LDA gives Sr2Br3I (P-6m2) (+2.25% biaxial strain in the (10-10) plane) a harmonic average of the effective mass of holes over crystal directions of 2.370 m_e, an energy relative to the unstrained structure of 6.225 meV/atom and a ⟨σ$_∥$⟩ (tension positive) of 0.976 GPa. vdW-DF-cx gives AsBInN (P$\bar{6}$m2, no. 187) a harmonic average of the effective mass of holes over crystal directions of 1.017 m_e. LAK predicts that AlIn$_2$N$_4$Sc (Cm, no. 8) has a harmonic average of the effective mass of holes over crystal directions of 1.435 m_e. PBE gives pyrite-type RuS$_2$ (-4.5% strain along [111], no Poisson relaxation) (remark: doubtful) a harmonic average of the effective mass of holes over crystal directions of 1.023 m_e. revPBE predicts that Al$_2$GaN$_4$Sc (Pm, no. 6) (ε$_{biax}$ = +4.5% in the (010) plane, all other strains zero) (remark: doubtful) has a harmonic average of the effective mass of holes over crystal directions of 1.391 m_e. PBEsol predicts that AlAs$_6$Ga$_5$ (Cm, no. 8) (+1.6% strain along [001], no Poisson relaxation) has a harmonic average of the effective mass of holes over crystal directions of 0.072 m_e, an energy relative to the unstrained structure of 2.307 meV/atom and a tension-positive uniaxial stress of 2.050 GPa. r2SCAN gives SeSr (Fm$\bar{3}$m, no. 225) a harmonic average of the effective mass of holes over crystal directions of 0.471 m_e. LDA (VWN) predicts that AlBaHSi (P3m1, no. 156) ((0001) plane strained biaxially by -1%) has a harmonic average of the effective mass of holes over crystal directions of 0.553 m_e. GLLB-SC gives cubic PbTiO3 (Pm-3m) a harmonic average of the effective mass of holes over crystal directions of 0.515 m_e. LDA predicts that GeN$_4$Si$_2$ (P2$_1$/m, no. 11) ((001) plane strained biaxially by +2%) has a harmonic average of the effective mass of holes over crystal directions of 1.068 m_e, an energy relative to the unstrained structure of 11.20 meV/atom and a ⟨σ$_∥$⟩ (tension positive) of 8.172 GPa. PBE gives GeO$_8$Zr$_3$ (Pmm2, no. 25) (remark: doubtful) a harmonic average of the effective mass of holes over crystal directions of 2.265 m_e. revPBE predicts that Cu$_2$InO$_4$Sc (P2/m, no. 10) (remark: doubtful) has a harmonic average of the effective mass of holes over crystal directions of 4.393 m_e.